First-principles data

Compound & Case & Theory & Remark & Result \\
\hline
unpassivated clean InN(10-10) surface & reaction Ga(CH3)3(g) → Ga(CH3)2* + CH3* (dissociative adsorption; Ga(CH3)2 goes to the N atom and CH3 to the In atom) at two bonded surface atoms (bare In and bare N), surface supercell of 1.61 nm² & r²SCAN+rVV10 & - & Bader net atomic charge on the reacting In atom, transition state 1.54 e; Bader net atomic charge on the reacting N atom, transition state -1.56 e; Bader net atomic charge on the reacting Ga atom, transition state 1.39 e; Bader net atomic charge on the reacting C atom, transition state -0.45 e \\
bare bixbyite In$_2$O$_3$(111) slab & etch step CH3Cl(g) → CH3 (on 1 O) + Cl (on 2 In) (CH3Cl breaking its C-Cl bond), in-plane cell area of 1.78 nm² & r²SCAN+rVV10 & charges from the smooth valence density & partial charge (Bader) on the reacting indium at the transition state 1.90 e; partial charge (Bader) on the reacting oxygen at the transition state -1.17 e; partial charge (Bader) on the reacting carbon at the transition state -0.10 e; partial charge (Bader) on the reacting chlorine at the transition state -0.54 e \\